Relaxed structures from a DFT study of these cases:
- a Si vacancy with added 2 H near the interface of Si2N2O on Si(001)
- a Si vacancy near the interface of Si2N2O on Si(001)

They can include metastable forms and reference structures, such as a clean host or a free molecule. Learned potentials proposed many of the starting structures, and made any amorphous part.

A periodic cell (H10N50O25Si160, charge -2), relaxed in r2SCAN:
245
Lattice="11.5491 0 0 0 11.5491 0 -0.0578 0.2343 28.0609" pbc="T T T"
O 7.356 7.477 0.104
N 11.329 0.234 0.167
N 3.505 3.332 0.353
Si 9.497 3.911 0.725
Si 6.537 11.488 0.673
Si 1.386 0.335 0.89
Si 5.103 3.699 0.922
Si 5.892 7.631 0.868
Si 1.371 7.769 0.913
Si 9.703 0.099 0.985
Si 10.484 7.806 0.992
Si 2.08 4.021 1.139
Si 1.907 9.812 2.034
Si 5.82 1.811 2.105
Si 9.63 5.868 2.079
Si 5.965 9.647 2.094
Si 5.588 5.708 2.184
Si 9.762 9.675 2.248
Si 9.532 2.062 2.252
Si 1.679 2.085 2.411
Si 1.932 5.977 2.363
Si 7.648 5.811 3.441
Si 3.904 9.758 3.378
Si 3.814 1.917 3.487
Si 7.63 1.989 3.591
Si 11.485 5.77 3.592
Si 7.79 9.619 3.563
Si 0.102 9.751 3.609
Si 11.369 2.04 3.743
Si 3.833 5.926 3.692
Si 3.838 0.044 4.887
Si 3.842 3.88 4.873
Si 7.677 3.938 4.896
Si 7.687 7.702 4.9
Si 0.003 7.764 4.901
Si 3.878 7.895 4.913
Si 7.704 11.579 4.909
Si 11.52 0.073 5.013
Si 11.485 3.946 5.049
Si 1.934 0.068 6.298
Si 5.767 0.059 6.261
Si 1.936 3.892 6.275
Si 5.752 3.935 6.255
Si 9.549 3.937 6.334
Si 9.619 7.745 6.263
Si 1.936 7.783 6.27
Si 5.781 7.8 6.297
Si 9.584 11.591 6.333
Si 5.772 2.007 7.616
Si 1.956 5.827 7.616
Si 5.75 5.844 7.64
Si 1.935 1.993 7.655
Si 9.583 1.995 7.662
Si 9.597 5.855 7.668
Si 1.914 9.693 7.659
Si 5.777 9.717 7.665
Si 9.583 9.653 7.659
Si -0.016 1.999 8.989
Si 3.857 2.02 9.002
Si 7.67 2.005 9.022
Si 0.013 5.809 8.967
Si 3.841 5.81 9.023
Si 7.675 5.836 9.017
Si 3.848 9.714 9.027
Si 7.682 9.707 9.044
Si 11.527 9.672 8.999
Si 0.016 7.719 10.327
Si 3.841 7.752 10.34
Si 11.517 11.62 10.332
Si 3.872 0.122 10.377
Si 7.665 0.097 10.394
Si -0.007 3.912 10.377
Si 3.855 3.9 10.43
Si 7.666 3.917 10.408
Si 7.647 7.757 10.364
Si 9.621 7.719 11.641
Si 9.618 0.107 11.723
Si 1.896 0.151 11.666
Si 5.728 7.708 11.735
Si 1.931 7.754 11.706
Si 5.772 0.186 11.789
Si 5.775 3.819 11.814
Si 1.891 3.918 11.775
Si 9.621 3.879 11.759
Si 9.629 9.654 12.946
Si 1.916 9.756 12.945
Si 5.71 9.699 12.963
Si 5.725 5.774 13.129
Si 9.583 5.844 13.061
Si 1.955 5.863 13.129
Si 1.837 1.997 13.157
Si 9.681 1.973 13.2
Si 5.617 2.005 13.313
H 3.195 1.97 13.787
Si 7.669 9.535 14.208
Si 3.79 9.709 14.328
Si 0.01 9.823 14.275
Si 11.509 5.975 14.385
Si 7.703 1.941 14.454
Si 7.675 5.745 14.461
Si 3.852 5.734 14.583
Si 0.01 2.057 14.689
H 3.897 1.198 15.578
Si 7.659 11.381 15.574
Si 7.609 7.721 15.718
Si 3.779 7.797 15.691
Si -0.006 7.99 15.659
Si 7.791 3.856 15.897
Si 0.063 4.197 15.875
Si 11.458 11.501 15.93
Si 3.827 11.323 16.005
Si 3.726 3.901 16.081
Si 9.565 8.216 16.897
Si 5.893 10.634 16.921
Si 5.659 8.147 17.044
Si 1.863 7.87 17.093
Si 9.37 11.119 17.143
Si 5.814 3.704 17.191
Si 9.741 4.411 17.289
Si 1.898 4.681 17.339
Si 1.831 11.086 17.27
O 9.297 1 18.002
N 1.874 9.437 18.008
N 9.106 9.59 18.049
N 1.679 6.347 18.063
N 6.071 2.192 18.256
H 10.073 3.364 18.283
O 5.323 7.274 18.44
O 1.5 3.553 18.527
Si 9.768 6.574 18.453
N 1.925 0.669 18.608
N 6.313 4.697 18.628
Si 6.153 0.501 18.709
N 8.26 7.157 19.088
Si 1.731 2.227 19.403
Si 5.505 5.975 19.412
Si 8.848 1.458 19.474
Si 6.636 3.263 19.478
Si 8.297 8.851 19.465
N 4.853 11.22 19.607
Si 3.311 0.355 19.704
Si 1.102 6.573 19.69
N 11.003 7.05 19.666
Si 1.642 9.461 19.701
N 7.499 0.476 19.873
H 7.913 6.674 19.911
O 6.815 9.383 19.947
N 3.367 2.058 19.977
N 8.236 3.012 19.962
N 4.109 5.148 20.013
O 0.068 9.673 20.065
N 2.093 7.925 20.371
O 10.115 1.173 20.452
N 2.517 10.641 20.615
Si 4.119 3.423 20.657
Si 10.833 8.405 20.727
Si 5.505 10.018 20.737
O 5.711 3.122 20.839
N 1.331 5.333 20.803
O 6.267 6.481 20.835
N 0.804 2.496 20.943
N 9.215 8.793 20.948
Si 2.994 5.482 21.247
N 4.721 8.601 21.444
Si 7.49 0.342 21.582
Si 10.841 2.08 21.585
Si 8.421 3.269 21.667
O 10.032 3.503 21.793
Si 1.338 3.911 21.778
Si 3.069 8.137 21.817
N 3.055 3.884 21.88
N 6.024 11.137 21.988
H 7.682 4.44 22.118
Si 5.905 7.46 22.1
O -0.035 8.2 22.198
Si 2.417 10.784 22.283
N 8.706 10.984 22.345
N 8.028 1.777 22.491
N 3.05 6.589 22.531
Si 8.674 9.3 22.481
N 7.161 8.481 22.759
O 3.605 11.727 22.752
O 1.068 11.423 22.855
N 2.585 9.267 23
Si 5.135 0.323 23.217
N 10.745 1.432 23.215
Si 9.128 0.727 23.404
N 5.171 2.034 23.388
H 6.042 2.545 23.372
N 0.804 4.266 23.443
N 5.379 6.392 23.47
H 6.766 8.833 23.632
Si 11.092 8.082 23.752
Si 0.803 1.093 23.886
O 7.947 6.065 23.867
N 10.53 6.503 23.947
N 9.725 9.13 23.922
N 2.197 2.126 23.963
Si 3.773 5.978 23.992
Si 3.873 2.61 24.293
N 3.496 4.317 24.447
Si 11.316 5.106 24.429
Si 6.524 5.974 24.61
Si 1.889 3.678 24.666
Si 2.188 9.37 24.65
Si 9.207 5.945 24.826
N 5.412 11.356 24.817
N 0.872 8.225 24.857
N 8.517 11.575 24.908
N 9.87 4.356 25.021
H 1.771 10.701 24.972
H 5.211 10.412 25.123
O 6.552 4.474 25.229
Si 9.201 10.043 25.281
N 3.206 6.787 25.415
O 0.559 0.727 25.453
O 3.455 9.303 25.743
O 6.435 7.116 25.778
N 0.66 5.545 25.886
Si 1.508 6.99 25.88
N 4.124 2.076 25.965
Si 5.415 0.976 26.067
N 6.859 1.959 26.147
O 8.076 9.198 26.119
O 8.915 6.688 26.245
N 9.787 1.744 26.329
N 1.63 3.248 26.335
O 10.41 10.497 26.284
Si 8.253 0.984 26.37
Si 9.758 3.438 26.449
Si 10.973 0.484 26.544
Si 6.874 3.626 26.599
Si 7.7 7.71 26.607
Si 3.55 7.948 26.652
Si 2.94 2.437 27.14
Si 0.796 4.426 27.261
N 8.367 3.888 27.368
N 1.991 7.678 27.396
O 5.444 11.66 27.458
O 5.78 4.241 27.577
H 10.031 8.182 27.638
N 10.787 3.983 27.698
O 4.719 8.027 27.73
O 2.405 1.016 27.78
N 8.139 0.289 28.004

A periodic cell (H10N50O25Si160, charge -2), relaxed in r2SCAN:
245
Lattice="11.5491 0 0 0 11.5491 0 -0.0578 0.2343 28.0609" pbc="T T T"
O 7.352 7.476 0.105
N 11.323 0.232 0.168
N 3.497 3.331 0.353
Si 9.49 3.91 0.724
Si 6.531 11.486 0.673
Si 1.38 0.333 0.892
Si 5.096 3.697 0.921
Si 5.887 7.629 0.868
Si 1.364 7.767 0.912
Si 9.695 0.098 0.985
Si 10.478 7.804 0.991
Si 2.073 4.02 1.14
Si 1.899 9.809 2.035
Si 5.813 1.81 2.105
Si 9.623 5.867 2.078
Si 5.957 9.646 2.093
Si 5.581 5.704 2.182
Si 9.755 9.673 2.248
Si 9.524 2.06 2.251
Si 1.672 2.083 2.411
Si 1.924 5.977 2.363
Si 7.64 5.809 3.437
Si 3.897 9.758 3.378
Si 3.808 1.917 3.487
Si 7.623 1.988 3.591
Si 11.476 5.771 3.593
Si 7.781 9.619 3.562
Si 0.093 9.749 3.61
Si 11.36 2.039 3.741
Si 3.827 5.926 3.69
Si 3.83 0.044 4.887
Si 3.835 3.881 4.872
Si 7.673 3.938 4.896
Si 7.674 7.7 4.896
Si -0.011 7.764 4.904
Si 3.866 7.895 4.913
Si 7.699 11.579 4.909
Si 11.515 0.072 5.012
Si 11.48 3.945 5.047
Si 1.928 0.069 6.299
Si 5.761 0.057 6.258
Si 1.93 3.892 6.275
Si 5.747 3.937 6.252
Si 9.546 3.937 6.334
Si 9.599 7.747 6.262
Si 1.923 7.783 6.267
Si 5.769 7.8 6.298
Si 9.58 11.592 6.332
Si 5.766 2.007 7.61
Si 1.941 5.83 7.611
Si 5.736 5.842 7.642
Si 1.928 1.994 7.658
Si 9.595 1.995 7.662
Si 9.597 5.856 7.666
Si 1.897 9.691 7.655
Si 5.761 9.718 7.667
Si 9.579 9.654 7.657
Si -0.014 1.998 9.005
Si 3.856 2.019 9
Si 7.671 2.005 9.006
Si 0.007 5.803 8.973
Si 3.822 5.811 9.021
Si 7.67 5.844 9.01
Si 3.827 9.714 9.025
Si 7.674 9.701 9.038
Si 11.518 9.68 9.005
Si 0.016 7.72 10.321
Si 3.823 7.752 10.339
Si 0.003 11.618 10.349
Si 3.817 0.122 10.373
Si 7.696 0.097 10.377
Si 0.027 3.912 10.393
Si 3.808 3.9 10.427
Si 7.699 3.919 10.389
Si 7.647 7.757 10.369
Si 9.625 7.721 11.64
Si 5.762 0.098 11.711
Si 9.639 0.108 11.721
Si 1.893 0.245 11.74
Si 5.772 3.905 11.741
Si 5.717 7.707 11.726
Si 1.921 7.76 11.714
Si 1.891 3.838 11.846
Si 9.642 3.881 11.758
Si 9.641 9.656 12.945
Si 1.915 9.783 12.925
Si 5.707 9.677 12.981
Si 5.88 1.999 13.112
Si 1.948 5.847 13.113
Si 5.723 5.793 13.143
Si 9.593 5.846 13.059
Si 9.724 1.976 13.199
Si 2.099 2.004 13.336
H 4.63 2.04 13.925
Si 7.679 9.533 14.204
Si 3.775 9.708 14.328
Si 0.022 9.831 14.278
Si 11.516 5.973 14.388
Si 7.785 1.936 14.516
Si 7.685 5.752 14.458
Si 0.073 2.061 14.638
Si 3.835 5.737 14.578
H 3.9 1.196 15.6
Si 7.661 11.361 15.59
Si 7.611 7.725 15.723
Si 3.779 7.796 15.692
Si -0.005 7.993 15.652
Si 7.789 3.879 15.915
Si 0.056 4.18 15.86
Si 11.462 11.524 15.919
Si 3.828 11.316 16.008
Si 3.716 3.902 16.079
Si 9.572 8.218 16.898
Si 5.888 10.628 16.933
Si 5.658 8.144 17.047
Si 1.859 7.868 17.09
Si 9.386 11.118 17.148
Si 5.804 3.707 17.2
Si 9.751 4.412 17.291
Si 1.879 4.677 17.33
Si 1.825 11.086 17.265
O 9.294 1 18.003
N 1.871 9.436 18.006
N 1.676 6.342 18.059
N 9.111 9.589 18.052
N 6.069 2.193 18.258
H 10.067 3.362 18.287
O 5.323 7.271 18.443
O 1.499 3.551 18.525
Si 9.768 6.576 18.453
N 1.925 0.667 18.607
N 6.312 4.697 18.634
Si 6.151 0.501 18.713
N 8.259 7.157 19.088
Si 1.73 2.225 19.401
Si 5.503 5.974 19.418
Si 8.847 1.457 19.476
Si 6.635 3.261 19.482
Si 8.298 8.85 19.466
N 4.851 11.219 19.609
Si 3.308 0.353 19.704
Si 1.102 6.57 19.687
N 11.003 7.048 19.665
Si 1.64 9.459 19.699
N 7.497 0.476 19.876
H 7.913 6.673 19.911
O 6.816 9.382 19.948
N 3.366 2.056 19.976
N 8.235 3.011 19.965
N 4.108 5.147 20.015
O 0.067 9.671 20.066
N 2.092 7.923 20.369
O 10.114 1.17 20.453
N 2.514 10.638 20.613
Si 4.117 3.421 20.658
Si 10.833 8.403 20.728
Si 5.505 10.016 20.739
O 5.708 3.12 20.841
N 1.329 5.33 20.802
O 6.266 6.48 20.838
N 0.802 2.494 20.941
N 9.214 8.79 20.949
Si 2.992 5.48 21.249
N 4.72 8.599 21.445
Si 7.487 0.341 21.584
Si 10.84 2.077 21.586
Si 8.42 3.267 21.67
O 10.031 3.5 21.794
Si 1.335 3.908 21.777
Si 3.067 8.135 21.816
N 3.052 3.882 21.881
N 6.022 11.136 21.99
H 7.681 4.439 22.12
Si 5.903 7.459 22.103
O -0.035 8.197 22.198
Si 2.414 10.783 22.282
N 8.704 10.982 22.345
N 8.026 1.776 22.493
N 3.046 6.587 22.531
Si 8.672 9.298 22.481
O 3.602 11.727 22.748
N 7.159 8.48 22.761
O 1.065 11.42 22.855
N 2.583 9.265 22.999
Si 5.13 0.322 23.217
N 10.743 1.43 23.216
Si 9.127 0.724 23.405
N 5.167 2.033 23.389
H 6.039 2.542 23.377
N 0.8 4.263 23.442
N 5.375 6.391 23.471
H 6.766 8.833 23.634
Si 11.089 8.079 23.753
Si 0.801 1.091 23.887
O 7.942 6.063 23.868
N 10.526 6.501 23.946
N 9.723 9.128 23.922
N 2.194 2.123 23.963
Si 3.769 5.976 23.992
Si 3.868 2.608 24.295
N 3.491 4.316 24.448
Si 11.312 5.104 24.428
Si 6.52 5.971 24.611
Si 2.185 9.367 24.649
Si 1.885 3.676 24.665
Si 9.204 5.943 24.826
N 5.405 11.353 24.817
N 0.869 8.222 24.856
N 8.513 11.572 24.908
N 9.866 4.354 25.02
H 1.767 10.698 24.972
H 5.207 10.409 25.123
O 6.545 4.47 25.227
Si 9.197 10.04 25.282
N 3.202 6.785 25.415
O 0.555 0.725 25.454
O 3.451 9.301 25.743
O 6.431 7.112 25.78
N 0.656 5.543 25.885
Si 1.504 6.988 25.88
N 4.118 2.074 25.966
Si 5.409 0.973 26.067
N 6.853 1.955 26.146
O 8.072 9.195 26.117
O 8.912 6.686 26.245
N 9.782 1.742 26.328
N 1.624 3.245 26.335
O 10.406 10.494 26.284
Si 8.247 0.982 26.37
Si 9.753 3.436 26.448
Si 10.969 0.482 26.545
Si 6.868 3.623 26.598
Si 7.696 7.707 26.608
Si 3.546 7.946 26.652
Si 2.933 2.435 27.14
Si 0.789 4.423 27.261
N 8.361 3.886 27.366
N 1.986 7.676 27.396
O 5.437 11.657 27.457
O 5.773 4.236 27.576
H 10.024 8.184 27.638
N 10.781 3.981 27.697
O 4.714 8.027 27.73
O 2.398 1.013 27.781
N 8.133 0.286 28.003

A periodic cell (H10N50O25Si160, charge -1, net moment 1 μB), relaxed in r2SCAN:
245
Lattice="11.5491 0 0 0 11.5491 0 -0.0578 0.2343 28.0609" pbc="T T T"
O 7.355 7.474 0.104
N 11.327 0.233 0.168
N 3.502 3.333 0.357
Si 9.493 3.912 0.722
Si 6.536 11.486 0.672
Si 1.383 0.334 0.89
Si 5.101 3.7 0.921
Si 5.892 7.629 0.868
Si 1.369 7.769 0.911
Si 9.7 0.1 0.984
Si 10.482 7.808 0.99
Si 2.078 4.023 1.139
Si 1.906 9.812 2.033
Si 5.82 1.812 2.104
Si 9.628 5.871 2.077
Si 5.965 9.646 2.094
Si 5.589 5.708 2.186
Si 9.761 9.676 2.247
Si 9.53 2.063 2.25
Si 1.677 2.086 2.409
Si 1.931 5.98 2.363
Si 7.65 5.814 3.443
Si 3.904 9.76 3.375
Si 3.814 1.919 3.483
Si 7.63 1.992 3.59
Si 11.483 5.773 3.591
Si 7.791 9.621 3.563
Si 0.101 9.751 3.607
Si 11.367 2.042 3.739
Si 3.833 5.929 3.69
Si 3.839 0.047 4.883
Si 3.843 3.882 4.869
Si 7.682 3.94 4.895
Si 7.689 7.707 4.903
Si 0 7.766 4.9
Si 3.876 7.899 4.91
Si 7.708 11.583 4.907
Si 11.523 0.075 5.008
Si 11.488 3.948 5.044
Si 5.755 3.941 6.248
Si 1.937 0.072 6.293
Si 5.769 0.062 6.254
Si 1.939 3.896 6.27
Si 9.556 3.939 6.332
Si 1.934 7.787 6.264
Si 5.779 7.805 6.294
Si 9.621 7.752 6.27
Si 9.591 11.596 6.329
Si 1.937 1.997 7.65
Si 5.778 2.011 7.606
Si 1.952 5.832 7.606
Si 5.748 5.847 7.635
Si 9.604 1.998 7.66
Si 9.608 5.855 7.668
Si 1.91 9.696 7.651
Si 5.774 9.724 7.662
Si 9.598 9.666 7.665
Si 0 2.003 9
Si 3.865 2.025 8.99
Si 7.681 2.008 9.003
Si 0.021 5.811 8.972
Si 3.834 5.823 9.011
Si 7.679 5.849 9.005
Si -0.009 9.691 9.014
Si 3.839 9.715 9.018
Si 7.686 9.702 9.032
Si 0.019 7.727 10.321
Si 3.834 7.758 10.337
Si 0.013 0.091 10.362
Si 3.85 0.127 10.36
Si 7.712 0.097 10.367
Si 0.019 3.913 10.389
Si 3.834 3.909 10.409
Si 7.708 3.923 10.381
Si 7.654 7.761 10.364
Si 9.627 7.723 11.638
Si 9.644 0.105 11.726
Si 1.935 0.207 11.739
Si 5.786 3.913 11.737
Si 5.726 7.709 11.721
Si 1.927 7.773 11.703
Si 5.784 11.636 11.704
Si 1.912 3.917 11.815
Si 9.641 3.889 11.763
Si 9.641 9.653 12.948
Si 5.714 9.673 12.982
Si 1.92 9.769 12.95
Si 5.878 1.995 13.088
Si 5.731 5.798 13.139
Si 1.949 5.886 13.125
Si 9.589 5.852 13.061
Si 9.699 1.976 13.192
Si 1.904 2.05 13.254
H 4.63 2.025 13.9
Si 7.682 9.528 14.207
Si 3.787 9.696 14.335
Si 0.016 9.83 14.283
Si 11.509 5.984 14.39
Si 7.763 1.931 14.526
Si 7.683 5.753 14.462
Si 3.843 5.751 14.57
Si 0.012 2.064 14.703
H 3.886 1.167 15.573
Si 7.654 11.354 15.593
Si 7.611 7.723 15.729
Si 3.781 7.793 15.707
Si -0.007 7.995 15.665
Si 7.776 3.877 15.916
Si 0.031 4.202 15.876
Si 11.453 11.504 15.939
Si 3.822 11.3 16.019
Si 3.687 3.913 16.054
Si 9.567 8.216 16.907
Si 5.886 10.62 16.939
Si 1.857 7.865 17.1
Si 5.66 8.14 17.055
Si 5.791 3.674 17.196
Si 9.37 11.116 17.159
Si 9.727 4.414 17.306
Si 1.858 4.675 17.342
Si 1.821 11.08 17.28
O 9.284 1.002 18
N 1.869 9.43 18.01
N 1.672 6.336 18.062
N 9.104 9.587 18.055
N 6.059 2.179 18.251
H 10.067 3.354 18.282
O 5.316 7.264 18.442
O 1.491 3.538 18.519
Si 9.763 6.575 18.465
N 1.919 0.662 18.611
N 6.281 4.683 18.615
Si 6.145 0.49 18.721
N 8.251 7.156 19.087
Si 1.722 2.219 19.41
Si 5.49 5.965 19.418
Si 8.84 1.458 19.478
Si 6.624 3.255 19.477
Si 8.292 8.848 19.475
N 4.845 11.211 19.611
Si 3.303 0.348 19.713
Si 1.097 6.565 19.698
N 10.999 7.044 19.669
Si 1.635 9.454 19.707
N 7.492 0.474 19.876
H 7.897 6.672 19.907
O 6.809 9.381 19.944
N 3.361 2.053 19.975
N 8.225 3.013 19.957
N 4.096 5.141 20.014
O 0.059 9.665 20.059
O 10.11 1.171 20.447
N 2.087 7.917 20.372
N 2.507 10.634 20.617
Si 4.11 3.415 20.663
Si 10.828 8.402 20.734
Si 5.5 10.009 20.746
O 5.702 3.115 20.835
N 1.324 5.322 20.804
O 6.261 6.469 20.832
N 0.797 2.49 20.943
N 9.209 8.786 20.952
Si 2.986 5.474 21.255
N 4.717 8.589 21.442
Si 7.484 0.336 21.587
Si 10.834 2.075 21.587
Si 8.412 3.266 21.668
O 10.025 3.499 21.786
Si 1.33 3.902 21.785
Si 3.065 8.131 21.822
N 3.047 3.877 21.884
N 6.018 11.132 21.991
H 7.673 4.438 22.117
Si 5.9 7.449 22.102
O -0.036 8.201 22.201
Si 2.412 10.78 22.287
N 8.702 10.979 22.344
N 8.024 1.773 22.488
N 3.042 6.583 22.534
Si 8.668 9.295 22.487
O 3.601 11.731 22.736
N 7.154 8.476 22.756
O 1.062 11.417 22.857
N 2.587 9.264 23.003
Si 5.126 0.322 23.218
N 10.74 1.428 23.214
Si 9.125 0.723 23.406
N 5.165 2.034 23.385
H 6.04 2.539 23.393
N 0.796 4.258 23.444
N 5.374 6.384 23.468
H 6.757 8.827 23.629
Si 11.089 8.08 23.757
Si 0.8 1.089 23.888
O 7.942 6.063 23.866
N 10.527 6.501 23.946
N 9.72 9.127 23.925
N 2.193 2.122 23.964
Si 3.769 5.973 23.996
Si 3.868 2.607 24.297
N 3.489 4.314 24.449
Si 11.311 5.103 24.429
Si 6.521 5.969 24.611
Si 1.883 3.674 24.67
Si 2.187 9.368 24.655
Si 9.203 5.944 24.825
N 5.401 11.354 24.817
N 0.87 8.224 24.859
N 8.512 11.572 24.909
N 9.865 4.354 25.021
H 1.774 10.701 24.972
H 5.206 10.409 25.122
O 6.548 4.469 25.227
Si 9.195 10.04 25.285
N 3.204 6.785 25.416
O 0.555 0.723 25.454
O 3.453 9.3 25.747
O 6.429 7.113 25.777
N 0.66 5.54 25.883
Si 1.506 6.987 25.881
N 4.122 2.076 25.968
Si 5.41 0.972 26.069
N 6.854 1.956 26.148
O 8.068 9.197 26.119
O 8.911 6.688 26.243
N 9.784 1.743 26.33
N 1.626 3.243 26.339
O 10.404 10.495 26.288
Si 8.249 0.983 26.37
Si 9.755 3.436 26.449
Si 10.97 0.482 26.545
Si 6.87 3.624 26.599
Si 7.694 7.707 26.605
Si 3.549 7.945 26.654
Si 2.938 2.436 27.143
Si 0.792 4.424 27.261
N 8.363 3.886 27.369
N 1.988 7.674 27.397
O 5.441 11.656 27.459
O 5.776 4.242 27.577
H 10.027 8.183 27.637
N 10.783 3.984 27.698
O 4.715 8.023 27.736
O 2.405 1.013 27.784
N 8.137 0.288 28.005

A periodic cell (H10N50O25Si160), relaxed in r2SCAN:
245
Lattice="11.5491 0 0 0 11.5491 0 -0.0578 0.2343 28.0609" pbc="T T T"
O 7.357 7.472 0.105
N 11.32 0.234 0.172
N 3.494 3.33 0.363
Si 9.489 3.91 0.716
Si 6.532 11.481 0.669
Si 1.376 0.331 0.894
Si 5.095 3.695 0.92
Si 5.891 7.625 0.865
Si 1.36 7.763 0.911
Si 9.695 0.094 0.985
Si 10.473 7.8 0.992
Si 2.067 4.018 1.143
Si 1.888 9.801 2.043
Si 5.807 1.802 2.1
Si 9.615 5.862 2.079
Si 5.954 9.639 2.092
Si 9.518 2.057 2.247
Si 5.577 5.702 2.182
Si 9.748 9.665 2.249
Si 1.665 2.079 2.414
Si 1.915 5.973 2.367
Si 7.633 5.797 3.44
Si 3.89 9.742 3.376
Si 3.801 1.902 3.482
Si 7.615 1.975 3.585
Si 11.465 5.757 3.597
Si 7.774 9.605 3.563
Si 0.08 9.729 3.62
Si 11.35 2.025 3.741
Si 3.82 5.912 3.689
Si 3.825 3.863 4.867
Si 7.657 3.921 4.891
Si 7.663 7.686 4.899
Si 11.519 7.741 4.92
Si 3.857 7.878 4.913
Si 3.818 11.577 4.882
Si 7.684 11.565 4.904
Si 11.497 0.057 5.014
Si 11.465 3.928 5.048
Si 5.733 3.915 6.249
Si 1.918 3.871 6.267
Si 9.525 3.912 6.331
Si 9.574 7.718 6.284
Si 1.915 7.758 6.27
Si 5.759 7.777 6.298
Si 1.914 11.596 6.292
Si 5.746 11.588 6.254
Si 9.558 11.573 6.331
Si 1.909 1.972 7.648
Si 5.747 1.986 7.609
Si 1.931 5.798 7.612
Si 5.723 5.815 7.64
Si 9.555 1.973 7.663
Si 9.55 5.813 7.685
Si 9.554 9.641 7.665
Si 1.889 9.67 7.651
Si 5.753 9.697 7.659
Si 3.833 1.993 8.992
Si 7.634 1.974 9.025
Si 11.506 1.979 8.981
Si -0.019 5.795 8.952
Si 3.816 5.781 9.02
Si 7.623 5.777 9.049
Si 3.823 9.68 9.016
Si 7.649 9.676 9.05
Si 11.504 9.655 8.993
Si 0 7.701 10.315
Si 3.824 7.719 10.333
Si 11.498 11.602 10.322
Si 3.831 0.09 10.357
Si 3.8 3.864 10.428
Si 11.487 3.901 10.35
Si 7.642 7.718 10.357
Si 7.66 11.623 10.402
Si 7.603 3.839 10.465
Si 9.614 7.699 11.634
Si 1.873 0.126 11.66
Si 1.825 3.927 11.743
Si 5.723 7.639 11.706
Si 1.915 7.752 11.693
Si 9.609 11.63 11.729
Si 9.588 3.867 11.766
Si 5.727 11.596 11.767
Si 5.662 3.746 11.891
Si 9.638 9.628 12.943
Si 5.716 9.591 12.967
Si 1.922 9.741 12.95
Si 1.778 2.005 13.098
Si 5.737 5.736 13.135
Si 9.575 5.835 13.063
Si 1.903 5.862 13.106
Si 9.674 1.961 13.185
Si 5.719 1.805 13.348
H 3.101 2.023 13.779
Si 7.685 9.502 14.203
Si 3.807 9.708 14.324
Si 0.015 9.826 14.272
Si 11.491 5.992 14.4
Si 7.682 5.734 14.476
Si 3.83 5.808 14.509
Si 7.757 1.883 14.554
Si -0.004 2.052 14.698
Si 7.734 11.317 15.604
H 3.337 2.866 15.692
Si 7.624 7.71 15.733
Si 3.793 7.82 15.713
Si -0.005 8.009 15.671
Si 3.998 11.483 15.815
Si 7.837 3.853 15.916
Si 0.038 4.205 15.872
Si 11.495 11.502 15.927
Si 3.784 4.178 16.241
Si 9.578 8.207 16.917
Si 5.918 10.655 16.908
Si 1.874 7.921 17.087
Si 5.681 8.158 17.06
Si 5.91 3.675 17.248
Si 9.43 11.103 17.18
Si 1.915 11.172 17.213
Si 9.759 4.409 17.337
Si 1.807 4.742 17.394
O 9.317 0.994 18.008
N 1.955 9.511 17.965
N 1.673 6.388 18.066
N 9.131 9.579 18.061
N 6.097 2.196 18.274
H 10.11 3.338 18.295
O 5.333 7.254 18.426
O 1.505 3.561 18.52
Si 9.782 6.581 18.487
N 1.976 0.707 18.575
N 6.339 4.697 18.642
Si 6.182 0.495 18.722
N 8.268 7.159 19.103
Si 1.754 2.243 19.416
Si 5.527 5.98 19.433
Si 8.876 1.456 19.489
Si 6.663 3.263 19.518
Si 8.309 8.855 19.483
N 4.873 11.227 19.6
Si 3.34 0.376 19.706
Si 1.113 6.608 19.716
N 11.012 7.064 19.681
Si 1.669 9.503 19.673
N 7.521 0.481 19.878
H 7.924 6.683 19.932
O 6.824 9.393 19.931
N 3.395 2.08 19.972
N 8.265 3.015 19.969
N 4.127 5.152 20.007
O 0.082 9.679 19.999
N 2.108 7.961 20.351
O 10.149 1.172 20.452
N 2.518 10.677 20.601
Si 4.138 3.434 20.678
Si 10.851 8.441 20.726
Si 5.524 10.027 20.747
N 1.352 5.345 20.791
O 6.284 6.491 20.841
N 0.827 2.508 20.938
O 5.731 3.135 20.859
N 9.231 8.815 20.951
Si 3.012 5.495 21.248
N 4.735 8.609 21.433
Si 7.506 0.353 21.595
Si 10.867 2.08 21.594
Si 8.453 3.278 21.683
O 10.064 3.508 21.786
Si 1.35 3.925 21.786
Si 3.083 8.158 21.814
N 3.067 3.901 21.883
N 6.036 11.153 21.987
H 7.714 4.457 22.114
Si 5.913 7.47 22.113
O -0.014 8.25 22.192
Si 2.427 10.808 22.278
N 8.723 10.996 22.347
N 8.049 1.789 22.494
N 3.059 6.608 22.521
Si 8.686 9.313 22.492
O 3.619 0.215 22.707
N 7.168 8.497 22.754
O 1.077 11.44 22.851
N 2.607 9.291 22.993
Si 5.138 0.343 23.215
N 10.76 1.441 23.222
Si 9.144 0.734 23.417
N 5.178 2.054 23.391
H 6.056 2.553 23.429
N 0.812 4.277 23.437
N 5.383 6.401 23.468
H 6.783 8.836 23.638
Si 11.102 8.096 23.749
Si 0.816 1.101 23.899
O 7.946 6.073 23.86
N 10.537 6.515 23.927
N 9.731 9.137 23.926
N 2.204 2.139 23.964
Si 3.776 5.991 23.995
Si 3.878 2.622 24.306
N 3.498 4.33 24.449
Si 11.319 5.117 24.421
Si 6.527 5.976 24.612
Si 2.2 9.383 24.648
Si 1.892 3.692 24.672
Si 9.212 5.96 24.814
N 0.884 8.236 24.846
N 5.399 11.363 24.81
N 8.519 11.579 24.909
N 9.873 4.368 25.01
H 1.787 10.717 24.961
H 5.211 10.415 25.11
O 6.549 4.474 25.223
Si 9.202 10.047 25.289
N 3.208 6.801 25.411
O 0.565 0.731 25.461
O 3.458 9.312 25.746
O 6.437 7.118 25.778
N 0.667 5.548 25.875
Si 1.51 6.999 25.876
N 4.122 2.081 25.974
Si 5.41 0.975 26.07
N 6.854 1.958 26.147
O 8.073 9.204 26.119
O 8.921 6.7 26.233
N 9.786 1.751 26.326
N 1.628 3.252 26.337
O 10.412 10.501 26.287
Si 8.251 0.989 26.372
Si 9.756 3.447 26.439
Si 10.973 0.49 26.547
Si 6.868 3.627 26.596
Si 7.702 7.713 26.607
Si 3.549 7.956 26.654
Si 2.933 2.435 27.146
Si 0.791 4.432 27.258
N 8.363 3.893 27.36
N 1.987 7.681 27.395
O 5.441 11.65 27.454
O 5.771 4.236 27.576
H 10.017 8.178 27.64
N 10.781 3.994 27.692
O 4.716 8.027 27.733
O 2.397 1.014 27.787
N 8.135 0.287 28.004
